Formula  Symmetry  Theory  Remark  Result
Cs2SrCu2Cl6  C2/m  r2SCAN+rVV10  -  hull distance 48 meV per atom; cohesive energy E$_c$ 3.65 eV per atom; calculated density 3.51 g/cc
CaCoPN  P4/nmm  r2SCAN meta-GGA  -  perceptual lightness L* 61; CIELAB a* -5; b* value -2; C* 6
CaPdSn  Pnma  r2SCAN meta-GGA  -  unsigned quadrupole coupling constant (QCC) of Pd 118 MHz; highest Pd NQR frequency 34.8 MHz; EFG tensor eigenvalue V$_{zz}$ for Sn 11.5 ×10²¹ V/m²; asymmetry parameter η of the Sn EFG tensor 0.57
YGaSi  Imma, #74  r2SCAN meta-GGA  -  unscreened plasma frequency 3.45 eV; square root of the mean-square Fermi velocity 6.20 ×10⁵ m/s; ρ$_{0λ}$ product 27.9 ×10⁻¹⁶ Ω m²; lowest Drude plasma frequency 2.78 eV; largest principal plasma frequency 4.14 eV; ρλ along the most favorable axis 21.0 ×10⁻¹⁶ Ω m²
Y$_3$Ti$_3$O$_8$Se$_2$  P2$_1$/m, #11  r2SCAN+U  -  ΔH$_f$ -3.28 eV per atom
Rb3LiCu2Cl8  C2/m  r2SCAN+rVV10  -  theoretical direct band gap 0.33 eV
LaCo$_2$Ga$_2$  Fmmm, #69  r2SCAN meta-GGA  -  unsigned quadrupole coupling constant (QCC) of Co 35.1 MHz; highest Co NQR frequency 7.32 MHz; EFG tensor eigenvalue V$_{zz}$ for Ga 3.18 ×10²¹ V/m²; asymmetry parameter η of the Ga EFG tensor 0.00; unsigned quadrupole coupling constant (QCC) of Ga 13.1 MHz; highest Ga NQR frequency 6.57 MHz
Cu2MnInS4  I-42m  r2SCAN meta-GGA  -  bulk elastic modulus 72 GPa
SrAgScS3  P21/m  r2SCAN meta-GGA  -  rate of change of the band gap with pressure -24.1 meV/GPa; theoretical volumetric deformation potential of the energy gap 1.35 eV; theoretical hydrostatic deformation potential of the lowest direct gap (dE/d ln V) 0.83 eV; incompressibility K 56.1 GPa
CuTaTe2  P21/m  r2SCAN meta-GGA  -  shortest Cu–Cu bond length 2.51 angstrom; minimum copper–tellurium bond distance d$_{min}$ 2.58 angstrom; minimum tantalum–tellurium bond distance d$_{min}$ 2.78 angstrom
La$_2$PtAu$_2$  C2/m, #12  r2SCAN meta-GGA  -  elastic shear modulus 20.9 GPa; E 56.8 GPa; Poisson's coefficient ν 0.36; calculated density 11.4 g/cc; incompressibility K 61.1 GPa; Ranganathan–Ostoja-Starzewski anisotropy index 1.3
In$_3$O$_3$N  R-3m, #166  r2SCAN meta-GGA  -  rate of change of the band gap with pressure 23.8 meV/GPa; theoretical volumetric deformation potential of the energy gap -3.83 eV; theoretical hydrostatic deformation potential of the lowest direct gap (dE/d ln V) -3.83 eV; incompressibility K 161 GPa
NdBi$_2$O$_4$Br  P4/mmm, #123  r2SCAN meta-GGA  -  ab-plane hole mass 1.1 m_e; effective mass of holes in the c direction 1.2 m_e
TaPtSe5  Cmcm  r2SCAN+rVV10  -  unscreened plasma frequency 2.84 eV; square root of the mean-square Fermi velocity 6.03 ×10⁵ m/s; ρ$_{0λ}$ product 39.1 ×10⁻¹⁶ Ω m²; lowest Drude plasma frequency 0.54 eV; largest principal plasma frequency 3.96 eV; ρλ along the most favorable axis 21.4 ×10⁻¹⁶ Ω m²
HoPtGa  Pnma, #62  r2SCAN meta-GGA  -  EFG tensor eigenvalue V$_{zz}$ for Ga 8.53 ×10²¹ V/m²; asymmetry parameter η of the Ga EFG tensor 0.13; unsigned quadrupole coupling constant (QCC) of Ga 35.3 MHz; highest Ga NQR frequency 17.7 MHz
Rb$_3$Mn$_2$Br$_5$Cl$_2$  I4/mmm, #139  r2SCAN+U+rVV10 shifted to the HSE06 gap  -  photon energy at which the direct absorption coefficient reaches 1 μm⁻¹ 4.91 eV; theoretical absorption onset relative to the band gap 0.29 eV; photon energy at which the direct absorption coefficient reaches 10 μm⁻¹ 5.14 eV; direct absorption coefficient at 589 nm 0.00 per μm; ideal solar cell efficiency for a 0.5 μm thick absorber with direct absorption only 0.0 %
Cs3LiBr4  Pnma  r2SCAN+rVV10  -  ΔH$_f$ -1.96 eV per atom
Rh$_4$Zn$_2$GaGe  P4/mmm, #123  r2SCAN meta-GGA  metallic, and in good metals electrons carry most of the heat  ratio of bulk to shear moduli (K/G) 2.33; longitudinal speed of sound 5.59 km/s; transverse acoustic velocity 2.92 km/s; average speed of sound 3.27 km/s; θ$_{Debye}$ 410 K; minimal lattice thermal conductivity (k$_{min}$) 1.1 W m⁻¹ K⁻¹
PH$_4$At  P4/nmm, #129  r2SCAN+rVV10  -  ab-plane hole mass 1.5 m_e; effective mass of holes in the c direction 1.5 m_e
CaMg$_2$Zn$_2$Ga$_2$  R-3m, #166  r2SCAN meta-GGA  -  PDOS(E$_F$) of calcium 3d orbitals per eV per atom of Ca 0.41; PDOS(E$_F$) of zinc 3d orbitals per eV per atom of Zn 0.008; PDOS(E$_F$) of gallium 4s orbitals per eV per atom of Ga 0.011; PDOS(E$_F$) of gallium 4p orbitals per eV per atom of Ga 0.29
Sc$_2$HfAs$_2$  P4/mbm, #127  r2SCAN meta-GGA  -  average Bader charge of Sc 1.47 e; average Bader charge of Hf 0.72 e; average Bader charge of As -1.83 e
C12H12N4S2  P21/c  r2SCAN+rVV10  -  average Bader volume of C 9.7 Å3; average Bader volume of H 6.2 Å3; average Bader volume of N 15.7 Å3; average Bader volume of S 25.7 Å3
Ba$_3$PtAg  Cmmm, #65  r2SCAN meta-GGA  -  (ρλ)_max (worst transport axis) 66.0 ×10⁻¹⁶ Ω m²
SrIn$_2$I$_4$  C2/m, #12  r2SCAN+rVV10 shifted to the HSE06 gap  -  long-wavelength refractive index 2.29; electronic contribution to the dielectric constant 5.25; RI at 589 nm 2.48; birefringence Δn at long wavelengths 0.174; birefringence Δn at 589 nm 0.305; Abbe number V$_d$ 7.9